Computed values

Within PBEsol on r2SCAN geometries, V at an Ru site in a-Ru70Ta30 (average over sites) (remark: the same calculation in r2SCAN missed its lab check; a learned potential made the glass; sites were chosen for an easy hop of the host's atom) is found to have an activation energy offset from ruthenium self-diffusion by vacancy hopping (migration energy difference minus vacancy binding energy) of -0.25 eV. P substituting for Ru in amorphous Ru80P20 (average over sites) was studied in RPBE on r2SCAN geometries (remark: the same calculation in r2SCAN missed its lab check; a learned potential made the glass; some hops differ from the host atom's; sites were chosen for an easy hop of the host's atom), where its activation energy offset from ruthenium self-diffusion by vacancy hopping (migration energy difference minus vacancy binding energy) equals -0.25 eV. Be on Ru's site in amorphous Ru50Zr50 (mean over sites) was studied in r2SCAN meta-GGA (remark: this method missed its lab check; a learned potential made the glass; sites were chosen for an easy hop of the host's atom), where its activation energy offset from ruthenium self-diffusion by vacancy hopping (migration energy difference minus vacancy binding energy) equals 0.59 eV. Within r2SCAN meta-GGA, Na substituting for Ru in amorphous Ru50Ti50 (average over sites) (remark: this method missed its lab check; a learned potential made the glass; some hops end in hardly any well; only 1 site gave a value; sites were chosen for an easy hop of the host's atom) is found to have an activation energy offset from ruthenium self-diffusion by vacancy hopping (migration energy difference minus vacancy binding energy) of -0.70 eV. Re substituting for Ru in amorphous Ru80P20 (average over sites) was studied in RPBE on r2SCAN geometries (remark: the same calculation in r2SCAN missed its lab check; a learned potential made the glass; sites were chosen for an easy hop of the host's atom), where its activation energy offset from ruthenium self-diffusion by vacancy hopping (migration energy difference minus vacancy binding energy) equals 0.21 eV.